First-principles data

Crystal	Symmetry	System	Functional	Remark	Result
CdMg<sub>5</sub>	P-62m	-	PET-MAD-S 1.6 (machine-learned potential)	-	shear modulus (VRH average) 20.59 GPa; VRH-averaged elastic modulus E 52.86 GPa; C<sub>11</sub> 66.56 GPa; C<sub>12</sub> 31.37 GPa; C<sub>13</sub> 24.33 GPa; C<sub>33</sub> 73.73 GPa
Ba<sub>4</sub>Sn<sub>3</sub>Ge<sub>9</sub>	Cm	uniaxial strain ∥ [001]: -0.8%	hybrid DFT (HSE06)	-	electronic density of states near the Fermi level (within about 0.4 eV) 0.348 states/eV per atom; E<sub>strain</sub> 0.333 meV per atom; uniaxial stress (tension positive) -0.551 GPa
Cd<sub>5</sub>Zn<sub>2</sub>S<sub>6</sub>Se	R3m	uniaxial strain ∥ [0001]: -2%	DFT (r2SCAN)	-	average transverse strain 0.633 %
Pb<sub>2</sub>YSbO<sub>6</sub>	Fm-3m	cell parameters taken from Ba<sub>2</sub>YSbO<sub>6</sub>	DFT (PBEsol)	-	median ħω of optical transitions 5.572 eV
Cd<sub>2</sub>Zn<sub>3</sub>S<sub>3</sub>Se<sub>2</sub>	R3m	-	DFT (r2SCAN)	-	electron band mass 0.15 m0
scheelite LuNbO4	I41/a	+2.4% biaxial strain in the (001) plane, other dimensions held	DFT (r2SCAN)	-	calculated bandgap energy 4.13 eV
B4P3As	P3m1	-	WC	-	m<sub>h</sub>* (harmonic average over directions) 0.338 m0
PbZn3Te4	R3m	-	SCAN+rVV10	doubtful: it includes the strain energy of another functional's geometry	ΔH<sub>f</sub> -0.33 eV/atom